DFT (PBEsol) run on CdAl2SeTe3 (space group P1) finished: K_0 = 31 GPa
EAM (force field) run on intermetallic W2Ta (space group Cmcm) finished: volume = 16.5 Å³/atom
vdW-DF-cx run on calcium zinc oxide Ca4ZnO5 (space group I4), +5.4% shear, axes [001] and [110] finished: calculated minimum direct energy gap = 3.206 eV
DFT (PBEsol) run on 2H-silicon carbide, biaxial ε_∥ = -0.75%, (11-20) plane finished: min. optical phonon freq. at Γ (imag. as negative) = 250.6 1/cm, average lattice thermal conductivity at 300 K = 540.1 W/m·K, κ_lat ⊥ c at 300 K = 562.9 W/m·K, c-axis κ_lat at 300 K = 494.7 W/m·K, κ_l,avg (300 K, no isotope scattering) = 614.9 W/m·K; vs experimental value: unstrained SiC (6H, P63mc): thermal conductivity = 4.9 W/(cm K) (298 K), thermal conductivity = 273 W/(m K) (single crystal, along c, 300 K, semi-insulating); unstrained SiC (hexagonal α, P63mc): thermal conductivity = 490 W/(m K) (single crystal, in the basal plane, 298 K)